Calculations on Hf<sub>4</sub>AuSiC<sub>2</sub> [P-6m2, no. 187] with r2SCAN+SOC yield an average volume per atom of 15.9 Å^3/atom.
Calculations on LiSO<sub>3</sub>F [C2/m, no. 12] (+1.5% equibiaxial strain in (001), other strain components zero) with HSE06+D3(BJ) (remark: without LO-TO splitting) yield a top zone-centre optical mode of 1368 1/cm.
With HISS, we obtain for Ca2ZrTiN4 [P2/m] (at 4 GPa) a calculated smallest direct gap of 1.550 eV.
Calculations on LiZnN [R3m, no. 160] with DFT-LDA yield a density of electronic states g(E) within roughly 0.2 eV on either side of the Fermi level of 0.129 states/eV per atom.
Calculations on SrCaY2Au4Zn4 [C2/m] (+2.4% biaxial strain in the (001) plane) with GGA-PBEsol (remark: without LO-TO splitting) yield a top zone-centre optical mode of 183 1/cm.
With GGA-PBEsol, we obtain for GaPOS<sub>3</sub> [P1, no. 1] an enthalpy of formation of -0.83 eV/atom.
Calculations on HfP<sub>2</sub>O<sub>6</sub>F<sub>2</sub> [P-3m1, no. 164] with DFT-LDA yield a calculated band gap of 4.82 eV.
Calculations on TiAgZnGa [P4mm, no. 99] with GGA-PBEsol yield an elastic constant C<sub>13</sub> of 103.6 GPa, an elastic constant C<sub>33</sub> of 146.4 GPa, an elastic constant C<sub>44</sub> of 69.57 GPa, a direction-averaged Drude plasma frequency of 4.370 eV, an in-plane Drude plasma frequency of 4.404 eV and a c-axis Drude plasma frequency of 4.301 eV.